Simulation summary

formula  space group  system  functional  electron affinity [eV]
InAlS2  Ima2  (010) surface, 4.5 Å film  DFT (r2SCAN)  3.39
Ba4SbTe2Br  I4/mmm  (100) surface, 6.9 Å film  DFT (r2SCAN)  2.16
orthorhombic CaAg2SiSe4  No. 23  (100) slab, t_film = 3.5 Å  r2SCAN+D3(BJ)  3.54
orthorhombic BaCrO4  No. 62  (100) slab, t_film = 4.5 Å  r2SCAN+rVV10+SOC  3.59
monoclinic HgZn2SSe2  No. 8  (010) slab, t_film = 8.0 Å  WC  4.02
ordered W0.6Mo0.4S2  -  nanosheet  BLYP  3.70
monoclinic Sc2Zr2O7  No. 12  (010) slab, t_film = 13.3 Å  hybrid DFT (HSE06)  2.33
ordered InP0.8Sb0.2  -  film with its surfaces parallel to the (010) planes, ~11 Å thick ({110} of the parent cubic lattice), outermost P replaced by As  TASK  3.42
tetragonal AgCu2PSe4  No. 121  (100) slab, t_film = 14.3 Å  DFT (LDA)  4.59
chalcopyrite BeGeN2  -  (110) slab, t_film = 5.9 Å  HSE12  3.14
Sn2GeS2Se4  -  nanosheet  TASK  5.16
SnGeO4  Pmmm  (001) surface, 9.8 Å film  optB86b-vdW  5.81